Computed values

## isolated Cr⁰–Pb⁰ atom pair, lowest state identified, atoms colliding head-on, vs. initial relative kinetic energy
scalar-relativistic r²SCAN results
remark: not checked against measurements; lacks spin-orbit coupling, which matters here
distance of closest approach at 1 eV: 2.077 Å
distance of closest approach at 3 eV: 1.930 Å
distance of closest approach at 10 eV: 1.703 Å
distance of closest approach at 30 eV: 1.457 Å
distance of closest approach at 100 eV: 1.162 Å

## isolated Mg⁰–Y⁰ atom pair, lowest state identified, atoms colliding head-on, vs. initial relative kinetic energy
scalar-relativistic Hartree-Fock results
remark: not checked against measurements
distance of closest approach at 1 eV: 2.489 Å
distance of closest approach at 3 eV: 2.129 Å
distance of closest approach at 10 eV: 1.698 Å
distance of closest approach at 30 eV: 1.349 Å
distance of closest approach at 100 eV: 1.001 Å
distance of closest approach at 300 eV: 0.720 Å

## isolated Ne⁰–Ag⁰ atom pair, lowest state identified, atoms colliding head-on, vs. initial relative kinetic energy
scalar-relativistic ωB97M-V results
remark: not checked against measurements
distance of closest approach at 1 eV: 2.030 Å
distance of closest approach at 3 eV: 1.750 Å
distance of closest approach at 10 eV: 1.466 Å
distance of closest approach at 30 eV: 1.219 Å
distance of closest approach at 100 eV: 0.945 Å
distance of closest approach at 300 eV: 0.706 Å

## isolated K⁰–In⁰ atom pair, lowest state identified, atoms colliding head-on, vs. initial relative kinetic energy
scalar-relativistic MP2 results
remark: not checked against measurements
distance of closest approach at 1000 eV: 0.596 Å
distance of closest approach at 3000 eV: 0.403 Å

## isolated Rh⁰–Au⁰ atom pair, lowest state identified, atoms colliding head-on, vs. initial relative kinetic energy
scalar-relativistic PBE0 results
remark: not checked against measurements
distance of closest approach at 1 eV: 1.977 Å
distance of closest approach at 3 eV: 1.883 Å
distance of closest approach at 10 eV: 1.703 Å
distance of closest approach at 30 eV: 1.485 Å
distance of closest approach at 100 eV: 1.217 Å
distance of closest approach at 300 eV: 0.976 Å

## isolated B⁰–Co⁰ atom pair, lowest state identified, atoms colliding head-on, vs. initial relative kinetic energy
scalar-relativistic ωB97M-V results
remark: not checked against measurements
distance of closest approach at 1000 eV: 0.315 Å
distance of closest approach at 3000 eV: 0.1939 Å

## an isolated pair of neutral In and Cs atoms, lowest electronic state found, head-on collision, by centre-of-mass energy
scalar-relativistic PBE0 results
remark: not checked against measurements
distance of closest approach at 1000 eV: 0.739 Å
distance of closest approach at 3000 eV: 0.532 Å

## isolated Li⁰–Zr⁰ atom pair, lowest state identified, atoms colliding head-on, vs. initial relative kinetic energy
scalar-relativistic Hartree-Fock results
remark: not checked against measurements
distance of closest approach at 1000 eV: 0.3112 Å
distance of closest approach at 3000 eV: 0.1784 Å